Within EAM (force field), PtPd₇ [Cmmm] (uniaxial strain ε = +3% along [001]) is found to have a total energy per atom referenced to zero strain of 3.811 meV per atom and a σ (uniaxial, tension positive) of 2.751 GPa.
Sc₃FeN [Pm3̄m] was studied in MN15-L, where its density of states N(E) averaged over approximately EF ± 0.2 eV equals 0.509 states/eV per atom, its spin polarisation in the vicinity of the Fermi level equals 14.39 % and its maximum local spin moment equals 3.131 μB.
Within DFT-PBEsol, Pt₁₆BiP [C2/m] is found to have a min. optical phonon freq. at Γ (imag. as negative) of -178.9 cm⁻¹.
ZrW₂HfC₄ [C2/m] was studied in DFT-r2SCAN, where its mean distance between the hafnium site and the 6 closest atoms equals 2.283 Å.